Relaxed structures from a DFT study of the reaction AlH3(N(CH3)3)* → AlH3* + N(CH3)3* on Al/Rh-terminated RhAl(110) precovered with 3.0 PF3 per nm²

They can include metastable forms and reference structures, such as a clean host or a free molecule. Learned potentials proposed many of the starting structures, and made any amorphous part.

A slab (Al32F9P3Rh32), relaxed in rev-vdW-DF2 with the first 32 atoms held:
76
Lattice="10.3569 0 0 -3.4523 9.7646 0 0 0 27.5" pbc="T T F"
Rh 0.863 1.221 6
Al 3.452 1.221 6
Rh 6.042 1.221 6
Al 8.631 1.221 6
Al 0 3.662 6
Rh 2.589 3.662 6
Al 5.178 3.662 6
Rh 7.768 3.662 6
Rh -0.863 6.103 6
Al 1.726 6.103 6
Rh 4.315 6.103 6
Al 6.905 6.103 6
Al -1.726 8.544 6
Rh 0.863 8.544 6
Al 3.452 8.544 6
Rh 6.042 8.544 6
Al 0 0 8.114
Rh 2.589 0 8.114
Al 5.178 0 8.114
Rh 7.768 0 8.114
Rh -0.863 2.441 8.114
Al 1.726 2.441 8.114
Rh 4.315 2.441 8.114
Al 6.905 2.441 8.114
Al -1.726 4.882 8.114
Rh 0.863 4.882 8.114
Al 3.452 4.882 8.114
Rh 6.042 4.882 8.114
Rh -2.589 7.324 8.114
Al 0 7.324 8.114
Rh 2.589 7.324 8.114
Al 5.179 7.324 8.114
Rh 0.859 1.224 10.243
Al 3.459 1.232 10.247
Rh 6.04 1.216 10.18
Al 8.622 1.208 10.246
Al 5.176 3.649 10.247
Al 0.008 3.673 10.243
Rh 2.593 3.664 10.176
Rh 7.772 3.659 10.243
Rh -0.862 6.107 10.176
Al 1.732 6.112 10.231
Rh 4.363 6.069 10.21
Al 6.913 6.113 10.247
Al -1.738 8.538 10.247
Al 3.446 8.535 10.233
Rh 6.038 8.541 10.18
Rh 0.815 8.577 10.21
Rh 0.868 4.889 12.243
Rh 2.59 7.325 12.22
Rh 4.307 9.753 12.248
Rh 4.32 2.443 12.253
Rh -2.589 7.329 12.253
Al 6.895 2.394 12.369
Rh -0.856 2.452 12.448
Al 1.759 2.479 12.361
Al -1.702 4.926 12.361
Al 3.419 4.909 12.412
Al 0.035 7.301 12.412
Al 5.147 7.336 12.426
Al 1.748 9.739 12.427
Al 6.863 9.74 12.369
Rh 2.571 0.008 12.453
Rh 6.054 4.868 12.453
P -0.746 2.608 14.617
P 5.922 4.835 14.627
P -0.871 9.636 14.627
F 0.662 2.555 15.346
F -1.266 3.919 15.345
F 4.544 5.151 15.345
F -0.115 8.442 15.346
F 6.239 3.499 15.417
F -2.237 9.49 15.415
F 3.201 1.038 15.491
F 8.87 1.561 15.534
F 6.815 5.808 15.49
